Simulation summary

r2SCAN with half a core hole gives an O atom (of a hydroxyl; neighbours Ga at 1.94 Å (which has 4 O), Zn at 2.05 Å (4 O), Zn at 2.21 Å (5 O); H at 0.998 Å; 1.0 Å from the defect) at interstitial H (charge +1; as a hydroxyl; nearest metals Ga at 2.4 Å, Zn at 2.5 Å, Zn at 2.6 Å, Zn at 2.8 Å and Ga at 2.9 Å) in a-InGaZnO (In:Ga:Zn = 1:1:2) (remark: such values missed their lab check; a learned potential made the glass) an O K-edge absorption onset shift relative to the same atom without the defect of 2.22 eV and an O K-edge XANES centroid shift (same atom, with defect minus without) of 1.36 eV.

r2SCAN with half a core hole predicts that an O atom (of a hydroxyl; neighbours In at 2.09 Å (which has 5 O), In at 2.14 Å (6 O), In at 2.52 Å (7 O); H at 0.996 Å; 1.0 Å from the defect) at interstitial H (charge +1; as a hydroxyl; nearest metals Zn at 2.5 Å, In at 2.6 Å, In at 2.6 Å, In at 2.7 Å and Ga at 2.9 Å) in a-InGaZnO4 at a low density of 5.53 g/cm³ (remark: such values missed their lab check; a learned potential made the glass) has an O K-edge absorption onset shift relative to the same atom without the defect of 1.93 eV and an O K-edge XANES centroid shift (same atom, with defect minus without) of 1.72 eV.

r2SCAN with half a core hole gives an O atom (of a hydroxyl; neighbours In at 2.21 Å (which has 6 O), In at 2.25 Å (5 O), In at 2.37 Å (6 O); H at 1.000 Å; 1.0 Å from the defect) at interstitial H (charge +1; as a hydroxyl; nearest metals Zn at 2.3 Å, In at 2.6 Å, In at 2.7 Å, In at 2.8 Å and In at 2.9 Å) in a-InGaZnO (In:Ga:Zn = 5:1:3) (remark: such values missed their lab check; a learned potential made the glass) an O K-edge absorption onset shift relative to the same atom without the defect of 1.36 eV and an O K-edge XANES centroid shift (same atom, with defect minus without) of 1.53 eV.

LAK with a full core hole on r2SCAN geometries gives an O atom (neighbours In at 2.09 Å (which has 5 O), In at 2.16 Å (6 O), In at 2.19 Å (6 O); 3.59 Å from the defect) at an O vacancy (charge +2; the missing O was bonded to 2 In and 1 Ga; nearest metals Ga at 2.4 Å, In at 2.6 Å, Ga at 3.2 Å, In at 3.3 Å and Zn at 3.4 Å) in a-InGaZnO (In:Ga:Zn = 3:1:2) (remark: such values missed their lab check; a learned potential made the glass) an O K-edge absorption onset shift relative to the same atom without the defect of 0.23 eV and an O K-edge XANES centroid shift (same atom, with defect minus without) of -0.01 eV.

r2SCAN with a full core hole gives an O atom (neighbours Ga at 2.01 Å (which has 5 O), In at 2.18 Å (6 O), In at 2.18 Å (5 O), In at 2.19 Å (6 O); 3.07 Å from the defect) at an O vacancy (charge +2; the missing O was bonded to 3 In and 1 Ga; nearest metals Ga at 1.9 Å, In at 2.3 Å, In at 2.5 Å, In at 2.5 Å and In at 3.4 Å) in amorphous In-Ga oxide (In:Ga = 3:1) (remark: such values missed their lab check; a learned potential made the glass; includes a lasting rearrangement of the glass) an O K-edge absorption onset shift relative to the same atom without the defect of -0.25 eV and an O K-edge XANES centroid shift (same atom, with defect minus without) of 0.34 eV.

r2SCAN with a full core hole gives an O atom (of a hydroxyl; neighbours Zn at 1.94 Å (which has 4 O), Zn at 1.98 Å (4 O), Zn at 2.16 Å (4 O); H at 0.998 Å; 1.0 Å from the defect) at interstitial H (charge +1; as a hydroxyl; nearest metals Zn at 2.2 Å, Zn at 2.4 Å, Ga at 2.4 Å, Zn at 2.5 Å and Zn at 2.5 Å) in a-InGaZnO (In:Ga:Zn = 1:3:2) (remark: such values missed their lab check; a learned potential made the glass) an O K-edge absorption onset shift relative to the same atom without the defect of 1.48 eV and an O K-edge XANES centroid shift (same atom, with defect minus without) of 0.82 eV.

r2SCAN with half a core hole predicts that an O atom (neighbours Ga at 1.90 Å (which has 4 O), Ga at 1.99 Å (4 O), In at 2.19 Å (5 O), In at 2.54 Å (5 O); 2.11 Å from the defect) at an O vacancy (charge +2; the missing O was bonded to 3 In; nearest metals In at 2.3 Å, In at 2.4 Å, In at 2.7 Å, Ga at 3.0 Å and Zn at 3.1 Å) in amorphous In-Ga-Zn oxide (In:Ga:Zn = 4:2:3) (remark: such values missed their lab check; a learned potential made the glass; includes a lasting rearrangement of the glass) has an O K-edge absorption onset shift relative to the same atom without the defect of -0.92 eV and an O K-edge XANES centroid shift (same atom, with defect minus without) of -0.26 eV.

r2SCAN with a full core hole predicts that a hydroxyl's O at interstitial H (charge +1) in a-InGaZnO (In:Ga:Zn = 10:1:1) (remark: such values missed their lab check; a learned potential made the glass; some sites aren't minima in HSE06; some sites include a lasting rearrangement of the glass) has a shift of the onset of the O K-edge absorption (relative to the same atom without the defect, mean over the 4 sites where it's bonded to 2 In) of 2.14 eV, a mean shift of the O K-edge absorption onset for the 4 sites coordinated by 2 In and 1 Zn, relative to the same atom in the defect-free structure of 2.18 eV, a shift of the onset of the O K-edge absorption (relative to the same atom without the defect, mean over the 7 sites where it's bonded to 3 In) of 1.95 eV, a site-averaged oxygen K-edge X-ray absorption centroid shift (15 sites, each referenced to the same atom without the defect) of 0.98 eV, a shift in the centre of gravity of the O K-edge absorption with respect to the same atom in the absence of the defect, minimum across 15 sites of 0.57 eV and a ΔE_centroid (O K-edge XAS, same atom with defect minus without, max over 15 sites) of 1.30 eV.

r2SCAN with a full core hole gives an O atom (neighbours Ga at 1.91 Å (which has 5 O), Zn at 1.98 Å (4 O), Zn at 2.06 Å (5 O), In at 2.08 Å (6 O); 3.38 Å from the defect) at an O vacancy (charge 0; the missing O was bonded to 2 In and 1 Zn; nearest metals In at 1.7 Å, Zn at 1.8 Å, In at 1.9 Å, In at 3.3 Å and Zn at 3.3 Å) in a-InGaZnO (In:Ga:Zn = 3:1:1) (remark: such values missed their lab check; a learned potential made the glass; it may ionize in a larger cell; includes a lasting rearrangement of the glass) an O K-edge absorption onset shift relative to the same atom without the defect of -0.11 eV and an O K-edge XANES centroid shift (same atom, with defect minus without) of 0.29 eV.

r2SCAN with a full core hole gives an O atom (neighbours Zn at 1.98 Å (which has 4 O), Zn at 2.00 Å (4 O), Zn at 2.06 Å (4 O), In at 2.17 Å (5 O); 2.73 Å from the defect) at an O vacancy (charge 0; the missing O was bonded to 3 In; nearest metals In at 1.8 Å, In at 1.9 Å, In at 2.7 Å, Zn at 3.0 Å and Zn at 3.3 Å) in amorphous In-Zn mixed oxide with a molar In-to-Zn ratio of 1:1 (remark: such values missed their lab check; a learned potential made the glass) an O K-edge absorption onset shift relative to the same atom without the defect of -0.21 eV and an O K-edge XANES centroid shift (same atom, with defect minus without) of -0.09 eV.

r2SCAN with a full core hole predicts that an O atom (neighbours Ga at 1.93 Å (which has 4 O), In at 2.08 Å (5 O), In at 2.22 Å (6 O), In at 2.32 Å (6 O); 2.05 Å from the defect) at an O vacancy (charge +2; the missing O was bonded to 4 In; nearest metals In at 2.1 Å, In at 2.2 Å, In at 2.5 Å, In at 2.7 Å and Ga at 3.7 Å) in amorphous In-Ga mixed oxide with a molar In-to-Ga ratio of 1:1 (remark: such values missed their lab check; a learned potential made the glass) has an O K-edge absorption onset shift relative to the same atom without the defect of 0.13 eV and an O K-edge XANES centroid shift (same atom, with defect minus without) of -0.13 eV.

LAK with a full core hole on r2SCAN geometries gives an O atom (of a hydroxyl; neighbours Ga at 1.84 Å (which has 4 O), Ga at 1.87 Å (5 O); H at 1.006 Å; 1.01 Å from the defect) at interstitial H (charge +1; as a hydroxyl; nearest metals Ga at 2.3 Å, Ga at 2.4 Å, Ga at 2.4 Å, Ga at 2.8 Å and Ga at 3.0 Å) in Ga2O3 with an amorphous structure (remark: such values missed their lab check; a learned potential made the glass) an O K-edge absorption onset shift relative to the same atom without the defect of 2.48 eV and an O K-edge XANES centroid shift (same atom, with defect minus without) of 1.32 eV.

r2SCAN with a full core hole predicts that an O atom (neighbours Ga at 1.86 Å (which has 5 O), Zn at 1.87 Å (4 O), In at 2.05 Å (5 O); 2.51 Å from the defect) at an O vacancy (charge +2; the missing O was bonded to 2 In and 2 Zn; nearest metals Zn at 2.2 Å, Zn at 2.4 Å, In at 2.5 Å, In at 2.7 Å and Ga at 2.9 Å) in a-InGaZnO (In:Ga:Zn = 2:1:1) (remark: such values missed their lab check; a learned potential made the glass; includes a lasting rearrangement of the glass) has an O K-edge absorption onset shift relative to the same atom without the defect of 0.41 eV and an O K-edge XANES centroid shift (same atom, with defect minus without) of 0.32 eV.

r2SCAN with half a core hole predicts that an O atom (neighbours Zn at 1.97 Å (which has 4 O), Zn at 2.00 Å (4 O), Zn at 2.05 Å (4 O), Zn at 2.16 Å (4 O); 1.97 Å from the defect) at an O vacancy (charge +2; the missing O was bonded to 2 In and 2 Zn; nearest metals Zn at 1.8 Å, Zn at 2.4 Å, In at 2.6 Å, Zn at 2.6 Å and In at 2.7 Å) in amorphous In-Zn oxide (In:Zn = 1:3) (remark: such values missed their lab check; a learned potential made the glass) has an O K-edge absorption onset shift relative to the same atom without the defect of -0.29 eV and an O K-edge XANES centroid shift (same atom, with defect minus without) of -0.27 eV.

r2SCAN with half a core hole gives an O atom (neighbours In at 2.10 Å (which has 5 O), In at 2.21 Å (6 O), In at 2.21 Å (6 O); 2.48 Å from the defect) at an O vacancy (charge +2; the missing O was bonded to 3 In; nearest metals In at 2.5 Å, In at 2.7 Å, In at 2.8 Å, In at 2.9 Å and In at 3.6 Å) in amorphous In2O3 (remark: such values missed their lab check; a learned potential made the glass) an O K-edge absorption onset shift relative to the same atom without the defect of -0.51 eV and an O K-edge XANES centroid shift (same atom, with defect minus without) of -0.30 eV.

r2SCAN with half a core hole gives an O atom (neighbours Ga at 1.96 Å (which has 4 O), In at 2.11 Å (5 O), In at 2.16 Å (5 O), In at 2.65 Å (6 O); 1.96 Å from the defect) at an O vacancy (charge +2; the missing O was bonded to 3 In and 1 Ga; nearest metals In at 2.2 Å, In at 2.3 Å, In at 2.4 Å, Ga at 2.4 Å and In at 3.1 Å) in a-InGaZnO (In:Ga:Zn = 4:1:1) (remark: such values missed their lab check; a learned potential made the glass) an O K-edge absorption onset shift relative to the same atom without the defect of -0.68 eV and an O K-edge XANES centroid shift (same atom, with defect minus without) of -0.60 eV.

LAK with a full core hole on r2SCAN geometries predicts that an O atom (neighbours Zn at 2.00 Å (which has 3 O), In at 2.09 Å (5 O), Zn at 2.17 Å (5 O), Zn at 2.19 Å (4 O); 2.9 Å from the defect) at an O vacancy (charge 0; the missing O was bonded to 2 In and 2 Zn; nearest metals In at 1.6 Å, Zn at 1.8 Å, Zn at 2.1 Å, In at 2.3 Å and Ga at 3.7 Å) in a-InGaZnO (In:Ga:Zn = 5:1:6) (remark: such values missed their lab check; a learned potential made the glass) has an O K-edge absorption onset shift relative to the same atom without the defect of -0.46 eV and an O K-edge XANES centroid shift (same atom, with defect minus without) of 0.11 eV.

r2SCAN with a full core hole predicts that an O atom (of a hydroxyl; neighbours Ga at 1.99 Å (which has 5 O), Zn at 2.01 Å (4 O), Zn at 2.18 Å (5 O); H at 0.979 Å; 0.98 Å from the defect) at interstitial H (charge +1; as a hydroxyl; nearest metals Zn at 2.4 Å, Ga at 2.5 Å, Zn at 2.7 Å, Zn at 2.7 Å and Zn at 2.7 Å) in a-InGaZnO (In:Ga:Zn = 1:1:4) (remark: such values missed their lab check; a learned potential made the glass; includes a lasting rearrangement of the glass) has an O K-edge absorption onset shift relative to the same atom without the defect of 1.56 eV and an O K-edge XANES centroid shift (same atom, with defect minus without) of 1.12 eV.

r2SCAN with a full core hole predicts that an O atom (neighbours Ga at 1.93 Å (which has 4 O), Zn at 1.98 Å (4 O), Zn at 1.99 Å (5 O), In at 2.17 Å (6 O); 2.52 Å from the defect) at an O vacancy (charge 0; the missing O was bonded to 1 In, 1 Ga and 2 Zn; nearest metals Zn at 1.5 Å, Ga at 1.7 Å, In at 1.9 Å, Zn at 2.6 Å and Zn at 3.6 Å) in a-InGaZnO (In:Ga:Zn = 2:1:2) (remark: such values missed their lab check; a learned potential made the glass) has an O K-edge absorption onset shift relative to the same atom without the defect of -0.43 eV and an O K-edge XANES centroid shift (same atom, with defect minus without) of 0.02 eV.

r2SCAN with a full core hole predicts that an O atom (of a hydroxyl; neighbours Ga at 2.03 Å (which has 5 O), Ga at 2.05 Å (5 O), Zn at 2.22 Å (5 O); H at 0.981 Å; 0.98 Å from the defect) at interstitial H (charge +1; as a hydroxyl; nearest metals Ga at 2.4 Å, Ga at 2.4 Å, Zn at 2.4 Å, Ga at 2.7 Å and Zn at 2.9 Å) in a-InGaZnO (In:Ga:Zn = 1:2:1) (remark: such values missed their lab check; a learned potential made the glass) has an O K-edge absorption onset shift relative to the same atom without the defect of 1.84 eV and an O K-edge XANES centroid shift (same atom, with defect minus without) of 0.47 eV.